DFT results

Cu3Pt2GaIr6S16 in I-42m was studied in HSE, where its modulus of elasticity in tension equals 145 GPa, its rigidity modulus equals 56 GPa and its K equals 117 GPa.
Li₉Ca₂AlNF₁₃ in I4mm, No. 107 was studied in r²SCAN, where its modulus of elasticity in tension equals 140 GPa.
Cs2KLi2I5 in C2/m was studied in r²SCAN, where its modulus of elasticity in tension equals 15 GPa.
Within r2SCAN+U, Cu₅FeAlRh₅O₁₃ in P3m1, No. 156 is found to have a modulus of elasticity in tension of 140 GPa.